| formula | system | functional | remark | result |
|---|---|---|---|---|
| gaseous W(CO)(NO)⁺ | triplet, cation of: carbonyl(nitrosyl)tungsten | PBE0-D3(BJ)//ωB97X-D3(BJ) | the singlet is spin-contaminated, so the true gap is probably about twice this; a ground state's spin is unsure | singlet energy relative to the triplet (without ZPE) 0.29 eV |
| reaction Al(dmap)(CH3)* → Al(dmap)* + CH3* on Ni(111) | dmap: 1-dimethylamino-2-propoxide | r2SCAN+rVV10//rev-vdW-DF2 | the same calculation in rev-vdW-DF2 missed its lab check | activation barrier relative to the adsorbed reactant 0.45 eV |